Simulation summary

| formula | symmetry | case | method | remark | result | measured |
|---|---|---|---|---|---|---|
| MgZrTiO5 | Cmc21 | N-on-O substitution (site 5 of 5), 3.33% N-doped | MGGAC | - | total spin magnetic moment of the cell 1.015 μB; maximum site-projected spin moment 0.564 μB | - |
| RuCu3Zn4 | P4/mmm | Ag substituting for Zn, 1 in 16 | PBEsol | - | density of electronic states g(E) within roughly 0.4 eV on either side of the Fermi level 0.360 states/eV per atom | - |
| Hf2Ge | I4/mcm | As substituting for Ge, 1 in 8 | MS0 | - | density of electronic states g(E) within roughly 0.4 eV on either side of the Fermi level 0.414 states/eV per atom | - |
| Ge2Si5C | Amm2 | neutral O interstitial, 32-atom cell, from the pure elements | HSE06 | doubtful: it includes the strain energy of another functional's geometry | defect formation enthalpy ΔHf -3.12 eV | - |
| Ca3YHf2As6(010) | C2/m | 17.8-Å-thick slab | r2SCAN+SOC | doubtful: it includes the strain energy of another functional's geometry | surface formation energy 1.17 J/m^2 | - |
| HgZnTe2 | P3m1 | - | HSE06 | - | calculated width of the largest electronic gap close to EF 0.709 eV; calculated energy separation between the highest filled and lowest empty states 0.709 eV | - |
| AlBN2 | P3m1 | neutral N vacancy (next to 1 B), supercell of 36 atoms | r²SCAN | - | maximum host-atom displacement Δr_max 0.164 Å | - |
| In5GaN4Sb2 | Cm | - | PBEsol | doubtful: this method may have relaxed the cell to another structure than the given one | density of electronic states g(E) within roughly 0.4 eV on either side of the Fermi level 0.215 states/eV per atom | - |
| Pd2AuCu2 | Cmcm | - | r²SCAN | - | θD from the mean sound velocity 252.3 K | - |
| Cu2ZnSnSe4 | I-42m | Au substituting for Cu, 1 in 8 | M06-SX | doubtful | calculated width of the largest electronic gap close to EF 0.758 eV | undoped Cu2ZnSnSe4 (I-4): band gap = 1.0 eV (direct) |
| Y3Al2 | P4/mbm | neutral antisite Al on the Y sublattice (4-fold site), Al-rich limit, 30-atom supercell | mBEEF | doubtful: it includes the strain energy of another functional's geometry | defect formation enthalpy ΔHf -0.78 eV | - |
| Mg2Pd9In | P4/mmm | Al substituting for In, 1 in 4 | r²SCAN | - | density of electronic states g(E) within roughly 0.4 eV on either side of the Fermi level 0.782 states/eV per atom | - |